## borophosphosilicate glass with three B and two P to 14 Si (modelled as Si28B6P4O75), reaction Si-O + H2S → Si-SH + H-O of one molecule with one Si-O bond, at one 1.61 Å bond picked as typical, with the attacked Si bonded to 4 O, and the leaving O to 2 Si at an angle of 150° to the bond, in the product
r2SCAN+rVV10 results
remark: the glass is a bond-switching model
net Bader charge of the silicon atom under attack: 3.14 e
Bader charge on the leaving O atom: -1.46 e
net Bader charge on the reacting molecule's S: -0.73 e
Bader charge on the transferred H atom: 0.65 e

## vitreous La2Si2O7, reaction Si-O + H2 → Si-H + H-O of one molecule with one Si-O bond, activated complex, typical bond of 1.61 Å, Si bonded to 4 O, leaving O to 1 Si and 2 La at 95° and 139° to it
r2SCAN+rVV10 results
remark: a learned potential made the glass; other bonds change too; the attacked bond doesn't fully break
net Bader charge of the silicon atom under attack: 3.17 e
Bader charge on the leaving O atom: -1.49 e
Bader charge of the molecule's attacking hydrogen: -0.61 e
Bader charge on the transferred H atom: 0.61 e